Formula, Case, Method, Remark, Rice-Wang change in the work of separation per solute atom (negative if embrittling) (solute at its most stable site on either fracture surface) [eV], Change in the work of separation per area (solute at its most stable site on either fracture surface) [J/m²]
P at the Σ3 (111)[1-10] symmetric tilt grain boundary in fcc Cu, one solute atom per 0.66 nm², r²SCAN, only its sign was checked against measurements, -1.01, -0.24